Relaxed structures from a DFT study of W on Ge's site at the 30° Shockley partial in Ge (Fd-3m)

They can include metastable forms and reference structures, such as a clean host or a free molecule. Learned potentials proposed many of the starting structures, and made any amorphous part.

The defect in the perfect supercell (Ge575W, net moment 2 μB), relaxed in r2SCAN:
576
Lattice="20.8635 -19.6703 0 20.8635 19.6703 0 0 0 16.0607" pbc="T T T"
Ge 20.864 -17.211 0
Ge 23.182 -16.392 0
Ge 16.227 -13.932 0
Ge 23.181 -13.933 0
Ge 18.546 -13.113 0
Ge 25.499 -13.114 0.001
Ge 11.591 -10.655 0
Ge 18.545 -10.655 0
Ge 25.498 -10.655 0
Ge 13.909 -9.835 0
Ge 20.863 -9.835 0
Ge 27.816 -9.836 0.001
Ge 13.909 -7.377 0
Ge 20.863 -7.377 0
Ge 27.804 -7.378 0.005
Ge 9.273 -6.556 0
Ge 16.227 -6.557 0
Ge 23.18 -6.556 0
Ge 30.121 -6.556 0.008
Ge 9.273 -4.098 0
Ge 16.227 -4.098 0
Ge 23.181 -4.098 0
Ge 30.136 -4.097 0.001
Ge 37.093 -4.097 0
Ge 4.637 -3.278 0
Ge 11.591 -3.278 0
Ge 18.545 -3.278 0
Ge 25.499 -3.278 0
Ge 32.45 -3.262 0.008
Ge 4.637 -0.82 0
Ge 11.591 -0.82 0
Ge 18.546 -0.82 0
Ge 25.5 -0.82 0
Ge 32.451 -0.804 0.007
Ge 39.411 -0.819 0.001
Ge 0.001 0.001 0
Ge 6.955 -0.001 0
Ge 13.909 0 0
Ge 20.863 0 0
Ge 27.818 0.001 0
Ge 34.773 0.003 0.002
Ge 6.954 2.458 0
Ge 13.909 2.458 0
Ge 20.864 2.458 0
Ge 27.817 2.459 0
Ge 34.773 2.461 0
Ge 9.272 3.277 0
Ge 16.227 3.277 0
Ge 23.181 3.279 0
Ge 30.135 3.28 0
Ge 37.091 3.28 0.001
Ge 9.272 5.735 0
Ge 16.228 5.735 0
Ge 23.182 5.737 0
Ge 30.136 5.738 0
Ge 11.59 6.556 0
Ge 18.545 6.557 0
Ge 25.499 6.557 0
Ge 32.454 6.557 0
Ge 11.59 9.014 -0.001
Ge 18.546 9.015 -0.001
Ge 25.5 9.016 0
Ge 13.913 9.821 0.007
Ge 20.864 9.836 0
Ge 27.818 9.836 0
Ge 13.922 12.285 0.021
Ge 20.866 12.294 0.001
Ge 27.819 12.294 0
Ge 16.242 13.113 0.01
Ge 23.183 13.114 0
Ge 23.183 15.572 0
Ge 18.546 16.393 0.001
Ge 19.704 -16.391 2.008
Ge 19.704 -13.933 2.008
Ge 26.659 -13.934 2.008
Ge 15.068 -13.113 2.008
Ge 22.022 -13.113 2.008
Ge 15.068 -10.654 2.008
Ge 22.022 -10.655 2.008
Ge 28.978 -10.655 2.008
Ge 10.432 -9.835 2.008
Ge 17.386 -9.835 2.008
Ge 24.339 -9.835 2.008
Ge 10.432 -7.377 2.007
Ge 17.386 -7.376 2.008
Ge 24.335 -7.377 2.009
Ge 31.294 -7.376 2.009
Ge 12.75 -6.557 2.007
Ge 19.703 -6.556 2.008
Ge 26.652 -6.555 2.012
Ge 33.614 -6.556 2.023
Ge 5.796 -4.098 2.008
Ge 12.75 -4.098 2.007
Ge 19.704 -4.098 2.007
Ge 26.658 -4.097 2.008
Ge 33.612 -4.097 2.008
Ge 8.114 -3.278 2.007
Ge 15.068 -3.279 2.007
Ge 22.022 -3.278 2.007
Ge 28.976 -3.278 2.007
Ge 35.931 -3.279 2.007
Ge 1.16 -0.819 2.008
Ge 8.114 -0.82 2.008
Ge 15.068 -0.82 2.007
Ge 22.022 -0.82 2.008
Ge 28.976 -0.819 2.009
Ge 35.932 -0.82 2.009
Ge 3.478 0 2.008
Ge 10.432 0 2.008
Ge 17.386 -0.001 2.007
Ge 24.34 0 2.007
Ge 31.291 0.008 2.013
Ge 38.25 0.001 2.008
Ge 3.478 2.459 2.008
Ge 10.432 2.458 2.008
Ge 17.387 2.458 2.008
Ge 24.341 2.459 2.007
Ge 31.294 2.465 2.01
Ge 38.25 2.459 2.008
Ge 5.795 3.278 2.008
Ge 12.75 3.277 2.008
Ge 19.704 3.278 2.007
Ge 26.658 3.279 2.008
Ge 33.613 3.28 2.008
Ge 12.75 5.735 2.008
Ge 19.705 5.736 2.007
Ge 26.659 5.737 2.008
Ge 33.614 5.738 2.008
Ge 15.069 6.549 2.01
Ge 8.113 6.557 2.007
Ge 22.023 6.557 2.008
Ge 28.976 6.558 2.007
Ge 15.073 9.005 2.015
Ge 22.023 9.015 2.007
Ge 28.977 9.016 2.007
Ge 10.432 9.836 2.006
Ge 17.388 9.834 2.008
Ge 24.341 9.836 2.008
Ge 17.4 12.293 2.017
Ge 24.342 12.294 2.008
Ge 19.714 13.115 2.012
Ge 26.66 13.114 2.008
Ge 19.706 15.573 2.008
Ge 22.024 16.393 2.008
Ge 20.864 -17.212 4.015
Ge 23.182 -16.392 4.015
Ge 16.227 -13.933 4.016
Ge 23.182 -13.933 4.015
Ge 18.545 -13.113 4.015
Ge 25.499 -13.113 4.015
Ge 11.591 -10.654 4.015
Ge 18.545 -10.655 4.015
Ge 25.5 -10.655 4.015
Ge 13.909 -9.835 4.015
Ge 20.863 -9.835 4.016
Ge 27.817 -9.835 4.015
Ge 13.909 -7.376 4.015
Ge 20.861 -7.377 4.016
Ge 27.817 -7.377 4.016
Ge 9.273 -6.556 4.015
Ge 16.226 -6.556 4.015
Ge 23.178 -6.556 4.017
Ge 30.135 -6.556 4.015
Ge 9.273 -4.098 4.015
Ge 16.227 -4.098 4.015
Ge 23.181 -4.098 4.015
Ge 30.136 -4.098 4.015
Ge 37.091 -4.097 4.015
Ge 4.637 -3.278 4.015
Ge 11.591 -3.279 4.015
Ge 18.545 -3.279 4.015
Ge 25.499 -3.278 4.016
Ge 32.454 -3.277 4.015
Ge 4.637 -0.819 4.015
Ge 11.591 -0.82 4.015
Ge 18.546 -0.821 4.015
Ge 25.499 -0.819 4.015
Ge 32.454 -0.818 4.016
Ge 39.409 -0.82 4.015
Ge 0 0 4.016
Ge 6.955 0 4.015
Ge 13.909 -0.001 4.015
Ge 20.863 0 4.015
Ge 27.817 0.001 4.016
Ge 34.772 0.001 4.015
Ge 6.955 2.458 4.015
Ge 13.909 2.457 4.015
Ge 20.864 2.458 4.015
Ge 27.817 2.459 4.016
Ge 34.772 2.459 4.016
Ge 9.273 3.278 4.015
Ge 16.228 3.275 4.016
Ge 23.181 3.279 4.015
Ge 30.134 3.282 4.017
Ge 37.09 3.279 4.016
Ge 9.273 5.737 4.015
Ge 16.23 5.733 4.018
Ge 23.182 5.737 4.015
Ge 30.135 5.74 4.016
Ge 11.591 6.557 4.015
Ge 18.546 6.556 4.016
Ge 25.5 6.557 4.015
Ge 32.454 6.558 4.016
Ge 11.59 9.015 4.014
Ge 18.547 9.014 4.016
Ge 25.5 9.015 4.015
Ge 13.909 9.834 4.016
Ge 20.865 9.835 4.016
Ge 27.818 9.836 4.015
Ge 13.912 12.293 4.026
Ge 20.87 12.293 4.019
Ge 27.819 12.294 4.015
Ge 16.229 13.115 4.016
Ge 23.186 13.114 4.017
Ge 23.183 15.573 4.016
Ge 18.546 16.392 4.015
Ge 19.704 -16.392 6.023
Ge 19.704 -13.933 6.023
Ge 26.659 -13.933 6.023
Ge 15.068 -13.113 6.023
Ge 22.022 -13.114 6.023
Ge 15.068 -10.655 6.023
Ge 22.022 -10.655 6.023
Ge 28.977 -10.655 6.023
Ge 10.432 -9.835 6.023
Ge 17.386 -9.835 6.023
Ge 24.34 -9.835 6.023
Ge 10.432 -7.376 6.023
Ge 17.385 -7.377 6.023
Ge 24.339 -7.377 6.023
Ge 31.293 -7.376 6.023
Ge 12.75 -6.557 6.023
Ge 19.702 -6.556 6.022
Ge 26.657 -6.556 6.023
Ge 33.61 -6.554 6.024
Ge 5.797 -4.098 6.023
Ge 12.75 -4.098 6.023
Ge 19.704 -4.098 6.023
Ge 26.658 -4.098 6.022
Ge 33.613 -4.096 6.023
Ge 8.114 -3.278 6.023
Ge 15.068 -3.279 6.023
Ge 22.021 -3.278 6.022
Ge 28.977 -3.278 6.023
Ge 35.931 -3.278 6.023
Ge 1.16 -0.819 6.023
Ge 8.114 -0.82 6.023
Ge 15.068 -0.821 6.023
Ge 22.022 -0.82 6.023
Ge 28.976 -0.82 6.023
Ge 35.931 -0.82 6.023
Ge 3.478 0 6.023
Ge 10.432 0 6.023
Ge 17.387 -0.002 6.022
Ge 24.34 0.001 6.022
Ge 31.294 0.001 6.023
Ge 38.249 0 6.023
Ge 3.478 2.459 6.023
Ge 10.432 2.458 6.023
Ge 17.388 2.455 6.022
Ge 24.34 2.459 6.023
Ge 31.295 2.46 6.023
Ge 38.25 2.459 6.023
Ge 5.795 3.279 6.023
Ge 12.75 3.278 6.023
Ge 19.705 3.278 6.023
Ge 26.658 3.279 6.022
Ge 33.613 3.279 6.023
Ge 12.75 5.736 6.023
Ge 19.706 5.736 6.023
Ge 26.659 5.738 6.023
Ge 33.613 5.737 6.023
Ge 8.114 6.557 6.023
Ge 15.068 6.555 6.023
Ge 22.023 6.556 6.023
Ge 28.976 6.559 6.023
Ge 15.07 9.014 6.022
Ge 22.024 9.015 6.023
Ge 28.977 9.017 6.023
Ge 10.432 9.835 6.023
Ge 17.387 9.835 6.023
Ge 24.342 9.835 6.023
Ge 17.389 12.293 6.023
Ge 24.345 12.293 6.024
Ge 19.706 13.115 6.023
Ge 26.661 13.114 6.023
Ge 19.705 15.573 6.023
Ge 22.023 16.392 6.023
Ge 20.864 -17.212 8.03
Ge 23.181 -16.392 8.03
Ge 16.227 -13.933 8.03
Ge 23.182 -13.933 8.03
Ge 18.545 -13.113 8.03
Ge 25.499 -13.113 8.03
Ge 11.591 -10.654 8.03
Ge 18.545 -10.655 8.03
Ge 25.5 -10.655 8.03
Ge 13.909 -9.835 8.03
Ge 20.863 -9.835 8.03
Ge 27.817 -9.835 8.03
Ge 13.909 -7.376 8.031
Ge 20.861 -7.377 8.03
Ge 27.816 -7.377 8.03
Ge 9.274 -6.556 8.031
Ge 16.226 -6.557 8.031
Ge 23.177 -6.556 8.028
Ge 30.135 -6.556 8.031
Ge 9.273 -4.098 8.03
Ge 16.227 -4.098 8.03
Ge 23.18 -4.098 8.03
Ge 30.136 -4.098 8.03
Ge 37.09 -4.097 8.031
Ge 4.637 -3.278 8.03
Ge 11.591 -3.279 8.03
Ge 18.545 -3.279 8.03
Ge 25.498 -3.278 8.029
Ge 32.453 -3.277 8.031
Ge 4.637 -0.82 8.03
Ge 11.591 -0.82 8.03
Ge 18.546 -0.821 8.031
Ge 25.499 -0.819 8.03
Ge 32.454 -0.818 8.03
Ge 39.409 -0.82 8.03
Ge 0 0 8.03
Ge 6.955 0 8.03
Ge 13.909 -0.001 8.03
Ge 20.863 0 8.03
Ge 27.817 0.001 8.03
Ge 34.772 0 8.031
Ge 6.955 2.458 8.03
Ge 13.909 2.457 8.03
Ge 20.864 2.458 8.031
Ge 27.817 2.46 8.03
Ge 34.773 2.459 8.03
Ge 9.273 3.278 8.03
Ge 16.228 3.274 8.029
Ge 23.182 3.279 8.03
Ge 30.134 3.281 8.029
Ge 37.09 3.279 8.03
Ge 9.273 5.737 8.03
Ge 16.23 5.731 8.027
Ge 23.182 5.737 8.031
Ge 30.136 5.739 8.03
Ge 11.591 6.557 8.03
Ge 18.546 6.556 8.03
Ge 25.5 6.557 8.031
Ge 32.454 6.558 8.03
Ge 11.59 9.015 8.031
Ge 18.547 9.014 8.03
Ge 25.5 9.015 8.031
Ge 13.909 9.833 8.028
Ge 20.865 9.835 8.03
Ge 27.818 9.836 8.031
Ge 13.911 12.292 8.022
Ge 20.869 12.293 8.028
Ge 27.819 12.294 8.031
Ge 16.229 13.115 8.029
Ge 23.186 13.114 8.03
Ge 23.183 15.573 8.03
Ge 18.545 16.392 8.031
Ge 19.704 -16.391 10.038
Ge 19.704 -13.933 10.038
Ge 26.659 -13.933 10.038
Ge 15.068 -13.113 10.038
Ge 22.022 -13.113 10.038
Ge 15.068 -10.655 10.038
Ge 22.022 -10.655 10.038
Ge 28.978 -10.655 10.037
Ge 10.432 -9.835 10.038
Ge 17.386 -9.835 10.038
Ge 24.339 -9.835 10.037
Ge 10.432 -7.377 10.039
Ge 17.386 -7.377 10.038
Ge 24.334 -7.377 10.035
Ge 31.294 -7.376 10.038
Ge 12.75 -6.557 10.038
Ge 19.703 -6.557 10.038
Ge 26.65 -6.555 10.031
Ge 33.614 -6.557 10.025
Ge 5.796 -4.098 10.038
Ge 12.75 -4.098 10.038
Ge 19.704 -4.098 10.038
Ge 26.657 -4.097 10.037
Ge 33.612 -4.098 10.037
Ge 8.114 -3.278 10.038
Ge 15.068 -3.279 10.038
Ge 22.022 -3.278 10.038
Ge 28.976 -3.277 10.037
Ge 35.931 -3.279 10.039
Ge 1.16 -0.819 10.038
Ge 8.114 -0.82 10.038
Ge 15.068 -0.82 10.038
Ge 22.023 -0.82 10.038
Ge 28.976 -0.819 10.037
Ge 35.932 -0.82 10.038
Ge 3.478 0 10.038
Ge 10.432 0 10.038
Ge 17.386 -0.001 10.038
Ge 24.34 0 10.038
Ge 31.291 0.006 10.032
Ge 38.25 0 10.038
Ge 3.478 2.459 10.038
Ge 10.432 2.458 10.038
Ge 17.387 2.457 10.038
Ge 24.341 2.459 10.038
Ge 31.294 2.464 10.036
Ge 38.25 2.459 10.038
Ge 5.795 3.279 10.038
Ge 12.75 3.277 10.038
Ge 19.705 3.278 10.038
Ge 26.658 3.279 10.038
Ge 33.613 3.28 10.037
Ge 12.75 5.735 10.037
Ge 19.705 5.736 10.039
Ge 26.659 5.737 10.038
Ge 33.614 5.738 10.038
Ge 15.07 6.547 10.035
Ge 8.113 6.557 10.038
Ge 22.023 6.557 10.038
Ge 28.977 6.558 10.038
Ge 15.074 9.002 10.028
Ge 22.023 9.015 10.038
Ge 28.977 9.016 10.038
Ge 10.432 9.836 10.039
Ge 17.388 9.834 10.037
Ge 24.341 9.835 10.038
Ge 17.398 12.292 10.03
Ge 24.342 12.294 10.038
Ge 19.713 13.115 10.036
Ge 26.66 13.114 10.038
Ge 19.706 15.573 10.038
Ge 22.024 16.393 10.038
Ge 20.864 -17.211 12.045
Ge 23.182 -16.392 12.045
Ge 16.227 -13.932 12.045
Ge 23.181 -13.933 12.045
Ge 18.545 -13.113 12.045
Ge 25.499 -13.114 12.045
Ge 11.591 -10.655 12.046
Ge 18.545 -10.655 12.046
Ge 25.498 -10.656 12.045
Ge 13.909 -9.835 12.046
Ge 20.863 -9.835 12.045
Ge 27.815 -9.836 12.044
Ge 13.909 -7.377 12.046
Ge 20.863 -7.377 12.046
Ge 27.803 -7.378 12.038
Ge 9.273 -6.557 12.046
Ge 16.227 -6.557 12.046
Ge 23.18 -6.557 12.045
Ge 30.119 -6.557 12.038
Ge 9.273 -4.098 12.046
Ge 16.227 -4.098 12.046
Ge 23.181 -4.098 12.046
Ge 30.134 -4.098 12.044
Ge 37.093 -4.097 12.046
Ge 4.637 -3.278 12.046
Ge 11.591 -3.278 12.046
Ge 18.545 -3.279 12.046
Ge 25.499 -3.278 12.045
Ge 32.448 -3.264 12.037
Ge 4.636 -0.82 12.045
Ge 11.591 -0.82 12.045
Ge 18.546 -0.82 12.046
Ge 25.5 -0.82 12.046
Ge 32.451 -0.806 12.04
Ge 39.41 -0.819 12.045
Ge 0.001 0.001 12.046
Ge 6.955 0 12.046
Ge 13.909 0 12.046
Ge 20.863 0 12.046
Ge 27.818 0.001 12.046
Ge 34.773 0.003 12.045
Ge 6.954 2.458 12.045
Ge 13.909 2.458 12.046
Ge 20.864 2.458 12.046
Ge 27.817 2.459 12.046
Ge 34.773 2.461 12.045
Ge 9.272 3.277 12.045
Ge 16.227 3.277 12.045
Ge 23.181 3.279 12.046
Ge 30.135 3.28 12.046
Ge 37.091 3.28 12.045
Ge 9.272 5.735 12.045
Ge 16.228 5.735 12.046
Ge 23.182 5.737 12.046
Ge 30.136 5.738 12.046
Ge 11.591 6.555 12.045
Ge 18.546 6.557 12.046
Ge 25.499 6.557 12.046
Ge 32.454 6.557 12.046
Ge 11.591 9.013 12.045
Ge 18.545 9.015 12.047
Ge 25.5 9.015 12.046
Ge 13.915 9.819 12.035
Ge 20.864 9.835 12.046
Ge 27.818 9.835 12.046
Ge 13.922 12.283 12.028
Ge 20.866 12.294 12.046
Ge 27.819 12.294 12.046
Ge 16.243 13.114 12.038
Ge 23.183 13.114 12.046
Ge 23.182 15.572 12.046
Ge 18.546 16.392 12.046
Ge 19.707 -16.389 14.053
Ge 19.705 -13.931 14.053
Ge 26.655 -13.938 14.053
Ge 15.068 -13.113 14.053
Ge 22.023 -13.112 14.053
Ge 15.068 -10.655 14.053
Ge 22.022 -10.654 14.053
Ge 28.966 -10.666 14.053
Ge 10.432 -9.835 14.053
Ge 17.386 -9.835 14.053
Ge 24.34 -9.835 14.053
Ge 10.432 -7.377 14.053
Ge 17.386 -7.377 14.053
Ge 24.339 -7.377 14.054
Ge 31.27 -7.385 14.053
Ge 12.75 -6.557 14.053
Ge 19.703 -6.557 14.053
Ge 26.656 -6.556 14.053
W 33.613 -6.555 14.054
Ge 5.796 -4.098 14.053
Ge 12.75 -4.098 14.053
Ge 19.704 -4.098 14.053
Ge 26.659 -4.097 14.053
Ge 33.613 -4.069 14.053
Ge 8.114 -3.278 14.053
Ge 15.068 -3.279 14.053
Ge 22.022 -3.278 14.053
Ge 28.977 -3.279 14.053
Ge 35.941 -3.263 14.053
Ge 1.159 -0.82 14.053
Ge 8.114 -0.82 14.053
Ge 15.068 -0.82 14.053
Ge 22.023 -0.82 14.053
Ge 28.976 -0.82 14.053
Ge 35.939 -0.805 14.054
Ge 3.477 -0.001 14.053
Ge 10.432 0 14.053
Ge 17.386 -0.001 14.053
Ge 24.341 0 14.053
Ge 31.294 0.003 14.054
Ge 38.257 0.007 14.053
Ge 3.476 2.457 14.053
Ge 10.432 2.458 14.053
Ge 17.387 2.458 14.053
Ge 24.341 2.459 14.053
Ge 31.295 2.461 14.053
Ge 38.253 2.464 14.053
Ge 5.794 3.275 14.053
Ge 12.75 3.278 14.053
Ge 19.704 3.278 14.053
Ge 26.658 3.279 14.053
Ge 33.613 3.28 14.053
Ge 12.75 5.737 14.053
Ge 19.704 5.737 14.053
Ge 26.659 5.737 14.053
Ge 33.614 5.738 14.053
Ge 8.11 6.548 14.053
Ge 15.068 6.555 14.053
Ge 22.022 6.557 14.053
Ge 28.976 6.558 14.053
Ge 15.069 9.013 14.052
Ge 22.023 9.016 14.053
Ge 28.977 9.016 14.053
Ge 10.421 9.821 14.052
Ge 17.385 9.836 14.054
Ge 24.341 9.835 14.053
Ge 17.389 12.294 14.054
Ge 24.342 12.294 14.053
Ge 19.706 13.114 14.054
Ge 26.66 13.114 14.053
Ge 19.705 15.572 14.053
Ge 22.022 16.392 14.053
